Simulation summary

r²SCAN+U gives Li₃NiMn₃O₈ [P1̄] a density of 4.40 g/cm³ and an energy above competing phases of 41 meV/atom. r²SCAN gives Ba₂Ca(BO₃)₂ [C2/m] a density of 4.72 g/cm³, an energy above competing phases of -35 meV/atom and a cohesive energy of 6.34 eV/atom. r²SCAN+rVV10 gives Ta₂NiS₅ [Cmcm] a density of 6.12 g/cm³, an energy above competing phases of 1 meV/atom, a cohesive energy of 5.69 eV/atom and a states at Fermi level of 0.10 per eV per atom. r²SCAN gives Sc₂Zr₃N₄ [P3̄m1] a density of 5.78 g/cm³, a cohesive energy of 6.71 eV/atom and a states at Fermi level of 0.266 per eV per atom. r²SCAN predicts that Ag₃SbS₄ [Pmn2₁] has a density of 4.92 g/cm³, an energy above competing phases of 9 meV/atom and a cohesive energy of 3.05 eV/atom. r²SCAN gives Ti₆Ni₁₆Ge₇ [Fm3̄m] a density of 8.01 g/cm³, an energy above competing phases of 30 meV/atom, a cohesive energy of 4.97 eV/atom and a states at Fermi level of 0.59 per eV per atom. r²SCAN predicts that Ta2Ni3 [P4/nmm] has a density of 13.29 g/cm³, an energy above competing phases of 23 meV/atom, a cohesive energy of 6.26 eV/atom and a states at Fermi level of 0.43 per eV per atom. r²SCAN gives BaPd₂Sb [Pnma] a density of 8.09 g/cm³, an energy above competing phases of 20 meV/atom, a cohesive energy of 4.01 eV/atom and a states at Fermi level of 0.30 per eV per atom. r²SCAN+rVV10 gives Nd₂SiS [I4₁/amd] a density of 5.62 g/cm³, an energy above competing phases of 25 meV/atom and a states at Fermi level of 0.23 per eV per atom. r²SCAN gives UHf₄N₆ [Cmcm] a density of 12.58 g/cm³, an energy above competing phases of 13 meV/atom, a cohesive energy of 7.30 eV/atom and a states at Fermi level of 0.25 per eV per atom. r²SCAN predicts that YCuAs2 [P4/nmm] has a density of 6.71 g/cm³, an energy above competing phases of -24 meV/atom, a cohesive energy of 4.37 eV/atom and a states at Fermi level of 0.21 per eV per atom. r²SCAN gives BaLuCuS3 [Cmcm] a density of 5.79 g/cm³, an energy above competing phases of -60 meV/atom and a cohesive energy of 5.13 eV/atom. r²SCAN predicts that HfZr₉In₂ [Amm2] has a density of 7.42 g/cm³, an energy above competing phases of 77 meV/atom, a cohesive energy of 5.33 eV/atom and a states at Fermi level of 0.70 per eV per atom. r²SCAN predicts that La16VSi11 [P-4] has a density of 5.24 g/cm³, an energy above competing phases of 70 meV/atom, a cohesive energy of 4.88 eV/atom and a states at Fermi level of 0.33 per eV per atom. r²SCAN predicts that ErV₂Al₂₀ [Fd3̄m] has a density of 3.62 g/cm³, an energy above competing phases of -10 meV/atom and a states at Fermi level of 0.34 per eV per atom. r²SCAN+rVV10 gives Sc₂AgAl [P4/mmm] a density of 4.78 g/cm³, an energy above competing phases of 0 meV/atom, a cohesive energy of 4.21 eV/atom and a states at Fermi level of 0.57 per eV per atom. r²SCAN gives ScSbS₃ [Pnma] a density of 3.69 g/cm³, an energy above competing phases of 0 meV/atom and a cohesive energy of 4.32 eV/atom. r²SCAN+rVV10 predicts that Ba₂GeTe₂Se₂ [P2₁/m] has a density of 5.32 g/cm³, an energy above competing phases of -10 meV/atom and a cohesive energy of 4.14 eV/atom. r²SCAN predicts that Ni₃RuSi₂ [Pmc2₁] has a density of 8.07 g/cm³, an energy above competing phases of -10 meV/atom, a cohesive energy of 5.47 eV/atom and a states at Fermi level of 0.35 per eV per atom. r²SCAN gives Hf5Al2C3 [R-3m] a density of 10.35 g/cm³, an energy above competing phases of 10 meV/atom, a cohesive energy of 7.03 eV/atom and a states at Fermi level of 0.24 per eV per atom. r²SCAN+rVV10 predicts that LiYCu₂Sb₂ [P3̄m1] has a density of 6.70 g/cm³, an energy above competing phases of 22 meV/atom, a cohesive energy of 3.92 eV/atom and a states at Fermi level of 0.08 per eV per atom. r²SCAN+rVV10 gives In2VTe4 [P-3m1] a density of 5.69 g/cm³, an energy above competing phases of -5 meV/atom and a cohesive energy of 3.38 eV/atom. r²SCAN+rVV10 gives Fe2Co13 [P-1] a density of 8.97 g/cm³, an energy above competing phases of 54 meV/atom, a cohesive energy of 4.99 eV/atom and a states at Fermi level of 0.66 per eV per atom. r²SCAN+rVV10 gives GaAlAsP [R3m] a density of 3.92 g/cm³, an energy above competing phases of 15 meV/atom and a cohesive energy of 3.92 eV/atom. r²SCAN+rVV10 predicts that MgHgSnSe₄ [I4̄] has a density of 5.64 g/cm³, an energy above competing phases of 40 meV/atom and a cohesive energy of 3.05 eV/atom. r²SCAN predicts that Gd4O4Se3 [Amm2] has a density of 7.52 g/cm³, an energy above competing phases of -8 meV/atom and a cohesive energy of 6.23 eV/atom. When Gd4O4Se3 (phase not stated) is measured, the density is 7.5 g/cm³ (X-ray density). r²SCAN gives CrZr₃₁N₃₂ [Pm3̄m] (without spin polarization) a density of 7.22 g/cm³, a cohesive energy of 7.08 eV/atom and a states at Fermi level of 0.332 per eV per atom. r²SCAN predicts that Pd₅CdAs [P4/mmm] has a density of 10.57 g/cm³, an energy above competing phases of -47 meV/atom, a cohesive energy of 3.91 eV/atom and a states at Fermi level of 0.29 per eV per atom. r²SCAN+D4 gives Th₄C₃ [R3̄m] a density of 10.48 g/cm³, an energy above competing phases of 16 meV/atom and a states at Fermi level of 0.52 per eV per atom. r²SCAN predicts that C16 Zr2Ni [I4/mcm] has a density of 7.29 g/cm³, an energy above competing phases of -1 meV/atom, a cohesive energy of 5.65 eV/atom and a states at Fermi level of 0.95 per eV per atom. Experimentally, it has a density of 7.234 g/cm³ (single crystal, 293 K). r²SCAN+rVV10 predicts that Ag₂HgSiTeSe₃ [Cm] has a density of 6.36 g/cm³, an energy above competing phases of 51 meV/atom and a cohesive energy of 3.05 eV/atom. r²SCAN predicts that MgCo4B4 [P42/nmc] has a density of 6.23 g/cm³, an energy above competing phases of 48 meV/atom, a cohesive energy of 5.26 eV/atom and a states at Fermi level of 0.35 per eV per atom.